Calculated properties

Formula  Case  Functional  Remark  Energy of the initial state relative to the neutral dangling bond alone and H2O in the gas [eV]  Energy of the final state relative to the neutral dangling bond alone and H2O in the gas [eV]
threefold-coordinated Ge atom with one dangling bond and three Ge neighbours, near the interface between SiO2 and Ge(001)  1.1 Å into the Ge from interface 2, total charge 0, reaction: Ge• + H2O → Ge-OH + H  HSE06  one path at one site in one model; the released atom ends up bonded, not free; not checked against measurements  -0.33  0.87
a Si dangling bond (backed by three C) near the interface of SiO2 on the polar faces of 4H-SiC (model 3)  0.6 Å into the 4H-SiC from interface 1, the Si face, (0001), of 4H-SiC against SiO2, total charge 0, reaction: Si• + H2O → Si-OH + H  HSE06  one path at one site in one model; the released atom ends up bonded, not free; not checked against measurements  -0.04  -2.33